First-principles data

[DFT-PBE] Ta₃CN₂ [Ama2, orthorhombic], (0 1 0) surface plane, 9.0 Å thick film (remark: doubtful: it includes the strain energy of another functional's geometry): surface energy = 3.53 J/m2
[AM05] VNiSi [F-43m], (110) surface, 5.7 Å film (remark: doubtful: it includes the strain energy of another functional's geometry): surface energy = 2.35 J/m2
[DFT-r2SCAN] oP10-CrB₄, (0 1 0) surface plane, 10.9 Å thick film: surface energy = 4.24 J/m2
[DFT-PBEsol] ordered Zr₀.₅Ti₀.₅N [R3̄m, rhombohedral], (101̄0) surface plane, 4.5 Å thick film: surface energy = 2.94 J/m2
[DFT-PBE] MgCu₂SnSe₄ [C2/m, monoclinic], (1 0 0) surface plane, 12.6 Å thick film: surface energy = 0.26 J/m2
[DFT (LDA)] ZnSiN₂ [R3m, rhombohedral], (112̄0) surface plane, 4.6 Å thick film (remark: doubtful: it includes the strain energy of another functional's geometry): surface energy = 1.93 J/m2
[DFT-r2SCAN] Li₂F [P3̄m1, trigonal], (112̄0) surface plane, 5.8 Å thick film (remark: doubtful: it includes the strain energy of another functional's geometry): surface energy = 0.48 J/m2
[revPBE] TaWMo2Si8 [Cmm2], (010) surface, 3.9 Å film (remark: doubtful: it includes the strain energy of another functional's geometry): surface energy = 2.26 J/m2
[EAM (force field)] FeCoPtNi [P4mm, tetragonal], (1 1 0) surface plane, 5.5 Å thick film: surface energy = 2.30 J/m2
[PET-OMat-S (machine-learned potential)] ordered Ta₀.₅Nb₀.₅C [P4/mmm, tetragonal], (1 1 0) surface plane, 8.9 Å thick film: surface energy = 1.14 J/m2
[PET-MAD-S 1.6 (machine-learned potential)] Na₃Cu₂F₅ [I4/mmm, tetragonal], (1 1 0) surface plane, 4.8 Å thick film: surface energy = 0.28 J/m2
[PBEsol+D3(BJ)] SiO₂ [Cc, monoclinic], (0 1 0) surface plane, 4.3 Å thick film (remark: doubtful: it includes the strain energy of another functional's geometry): surface energy = 0.67 J/m2 [experiment: SiO2 (amorphous): mean surface energy 0.26 J/m² (296 K, total surface energy (enthalpy), heat of solution)]